Computed values

compound & space group & theory & remark & result \\
\hline
ordered Mg$_{0.5}$Zn$_{0.5}$Se$_{0.5}$S$_{0.5}$ & P3m1 & r²SCAN & signs depend on the cell's orientation & ionic contribution to the electro-optic coefficient r$_{22}$ 0.58 pm/V; ionic contribution to the electro-optic coefficient r$_{13}$ 0.08 pm/V; ionic contribution to the electro-optic coefficient r$_{51}$ -0.10 pm/V; ionic contribution to the electro-optic coefficient r$_{33}$ 0.58 pm/V \\
Pb2ZrTiO6 & P4mm & r²SCAN & signs depend on the cell's orientation & ionic contribution to the electro-optic coefficient r$_{51}$ 26.5 pm/V; ionic contribution to the electro-optic coefficient r$_{13}$ 5.76 pm/V; ionic contribution to the electro-optic coefficient r$_{33}$ 3.97 pm/V \\
rhombohedral BCl2CsO3Zn2 & R32 & r²SCAN & signs depend on the cell's orientation & ionic contribution to the electro-optic coefficient r$_{11}$ -0.10 pm/V; ionic contribution to the electro-optic coefficient r$_{41}$ 0.04 pm/V \\
AlAsO$_4$ & P3$_1$21 & r²SCAN & signs depend on the cell's orientation & ionic contribution to the electro-optic coefficient r$_{11}$ -0.11 pm/V; ionic contribution to the electro-optic coefficient r$_{41}$ -0.19 pm/V \\